Task: estimate the r2SCAN+rVV10 result for trigonal SnGeSbGaTe₅ (P3m1) (remark: doubtful: it includes the strain energy of another functional's geometry).
Answer: formation energy -0.13 eV/atom

Task: estimate the DFT (LDA) result for ZrTiSi4 (Pmmn).
Answer: formation energy -0.71 eV/atom

Task: estimate the DFT-PBE result for orthorhombic Ba₂SrHf₃O₉ (Cmmm).
Answer: formation energy -3.30 eV/atom

Q: What does r2SCAN+D3(BJ) give for β-InSe (remark: doubtful: it includes the strain energy of another functional's geometry)?
A: The formation energy is -0.66 eV/atom.
Measurements on InSe (phase not stated) find a formation enthalpy of -120 kJ/mol.